Simulation summary

Within HSE, an Ag interstitial in diamond cubic Si (space group Fd-3m, #227) (lowest-energy configuration for each charge state) is found to have an isotropic principal value of the elastic dipole (positive if it expands the crystal) (charge +1, Fermi level at the valence band top) of 8.8 eV.

Ag incorporated on the Mg sublattice in cubic MgO (space group Fm-3m, #225) (lowest-energy configuration for each charge state) was studied in r²SCAN (remark: not checked against measurements), where its isotropic principal value of the elastic dipole (positive if it expands the crystal) (charge -1, Fermi level at the valence band top) equals 12.4 eV.